First-principles data

| compound | symmetry | measured | functional | bulk modulus B_0 [GPa] |
|---|---|---|---|---|
| VZrSi | P4/nmm, No. 129 | - | r²SCAN | 155 |
| WAs2O7 | C2, No. 5 | - | r²SCAN+U | 26 |
| AlAuZn2S4 | R-3m, No. 166 | - | r²SCAN | 81 |
| Al2GeTe | I-42d | - | r²SCAN+rVV10 | 57 |
| AlZr8 | I4/mmm, No. 139 | - | r²SCAN | 94 |
| CuRu15Ti16 | Fm-3m, No. 225 | - | r²SCAN | 223 |
| InNb8Na | P4/nmm, No. 129 | - | r²SCAN+rVV10 | 76 |
| SnTiAg4S6 | P3, No. 143 | - | r²SCAN+rVV10 | 76 |
| Rh2Mo3O12 | Pbcn | - | r²SCAN+U | 41 |
| Zn2Ti3O8 | P-1 | - | r²SCAN | 198 |
| α-manganese sulfide | Fm-3m, No. 225 | bulk modulus = 72 GPa (alabandite, powder, isothermal, static compression) | r²SCAN | 84 |
| W35C37 | P-6m2, No. 187 | - | r²SCAN | 398 |